First-principles data

With HSE06 hybrid DFT, we obtain for Zn(Zr) in monoclinic zirconia (charge -1, spin 1/2, about C1 symmetry, nucleus: Zr with 7 O at 2.08 to 2.20 Å, 2.08 Å from the atom with the most spin) (remark: this charge is never the stable one; the isotropic part is numerically unsure by about 3 MHz; the isotropic part lacks core polarization) a principal ⁹¹Zr hyperfine value (smallest in size) of 12.5 MHz, a principal ⁹¹Zr hyperfine value (middle in size) of 13.5 MHz and a principal ⁹¹Zr hyperfine value (largest in size) of 14.2 MHz.
With optB88-vdW//rev-vdW-DF2, we obtain for the elementary step SiHCl3* → SiCl3* + H* on the Si-terminated (110) surface of Mo3Si at a preadsorbed Si coverage of 8.9 nm⁻² (periodic surface cell of 1.35 square nanometres) (remark: the same calculation in rev-vdW-DF2 missed its lab check on clean surfaces' barriers; it binds differently on the clean surface; the clean surface's value is doubtful) an energy of the transition state less that on the clean surface, both relative to the gas of 0.45 eV.
Calculations on an O atom (bonded to 2 In and 1 Zn; 1.73 Å from the defect) at interstitial H (charge -1; as a hydroxyl; nearest metals Zn at 2.5 Å, In at 2.8 Å, In at 3.0 Å, In at 3.1 Å and Zn at 3.2 Å) in In-Ga-Zn oxide (amorphous, 2:1:2 metal atomic ratio) with r2SCAN meta-GGA (remark: not checked against measurements; a learned potential made the glass; metals trap two of the electrons, and in HSE06 such forms are almost never as stable as charge +1; without the cell's charged background, about 0.2 eV higher per unit of positive charge; with the core hole its sign may differ) yield an initial-state O 1s binding-energy shift (relative to its element's mean in the defect-free film) of -0.32 eV and an initial-state O 1s binding-energy shift (relative to the same atom without the defect) of 0.16 eV.
With HSE06-D3(BJ)//r2SCAN+rVV10 with a ωB97M-V cluster correction, we obtain for the etch step (*Ge)SiH2Cl + HCl(g) → *GeH + SiH2Cl2(g) (HCl breaking the last Si-Ge back bond) on H-terminated Ge(111) (one H per surface Ge atom) (lateral cell size: 1.25 nm²) (remark: not checked against measurements) an adsorption energy before reaction (negative if bound) of -0.21 eV, a reaction energy (from the separated reactants to the separated products) of -0.44 eV, a reaction energy (from the separated reactants to the adsorbed products, before desorption) of -0.75 eV and a desorption energy of the gaseous product of 0.31 eV.
Calculations on the aqueous cleavage of the Si-N bond of Si(NH2)2(OH)-NHSiH3 (a cluster model of silicon nitride) by acid hydrolysis with H3O⁺ (4 further explicit waters, etchant at 1 mol/L, associative path) with ωB97M-V/SMD//B3LYP-D4 (remark: this method missed its lab check) yield an electronic energy of the reactant complex relative to the separated reactants of -85.4 kJ/mol, an electronic energy of the first transition state relative to the separated reactants (Si-O forms) of -74.4 kJ/mol, an electronic energy of the first intermediate relative to the separated reactants (adduct) of -95.9 kJ/mol, an electronic energy of the second transition state relative to the separated reactants (H transfer) of -83.0 kJ/mol, an electronic energy of the second intermediate relative to the separated reactants (adduct) of -81.9 kJ/mol and an electronic energy of the third transition state relative to the separated reactants (2 H transfers) of -83.0 kJ/mol.
Calculations on the gas-phase dissociation SeH(NiPr2)⁻ (in loosely held pieces) → SeH + NiPr2⁻ with ωB97M-V//ωB97X-D3(BJ) (remark: not checked against measurements) yield a dissociation energy at 0 K of 1.79 eV.
With rev-vdW-DF2, we obtain for the reaction Pt(CH2CHCH2)2* → Pt(CH2CHCH2)* + CH2CHCH2* on Si-terminated PtSi(011) (axes b < a < c) precovered with 15.8 Si per nm² (periodic surface cell of 1.58 square nanometres) (remark: this method missed its lab check on clean surfaces' barriers; the surface itself rearranges; the barrier may be far too high, as the path may not begin at the reactant's lowest pose; the search may have missed a lower arrangement of the layer) an activation barrier from the adsorbed reactant of 0.68 eV.
Calculations on titanium interstitial in amorphous Ru72B28 (inserted into the largest voids, then relaxed, average over sites) with PBEsol on r2SCAN geometries (remark: not checked against measurements; a learned potential made the glass; other atoms move most in some hops) yield a solution energy at the easiest hop's saddle (against bulk Ti) of 0.82 eV.